Compound & Space group & System & Theory & Result \\
\hline
tetragonal HfZrO$_4$ (hafnium zirconate) & P-4m2 & (001)-plane biaxial strain: +3% & PBEsol & unit-cell parameter a 3.676 Å; c-axis lattice parameter 5.100 Å; theoretical density 8.039 g/cm³; average nearest-neighbor distance ⟨d$_{NN}$⟩ 2.095 Å; shortest bond length from Hf to its first coordination sphere 2.090 Å; largest Hf–ligand distance in the first coordination shell 2.090 Å \\
MgCdS2 & P3m1 & -1% uniaxial strain along [1-100] & PBE & static ε$_r$ 8.1 \\